Simulation summary

## pristine Cu(111), surface Cu atom (bonded to H and 9 Cu; level with the adsorbate-free surface's top heavy atom; one of 2 alike) beside the adsorbed product of the step GeH4 → GeH3* + H*, surface coverage 1.14 nm⁻²
RPBE ΔSCF on r²SCAN+rVV10 geometries results
remark: its lab check passed, but had no case like this; the product may have lower forms
core-level Cu 2p3/2 binding energy (from the Fermi level, calibrated to one measured line): 932.73 eV
core-level Cu 2p3/2 binding-energy shift (relative to the substrate's own line): -0.08 eV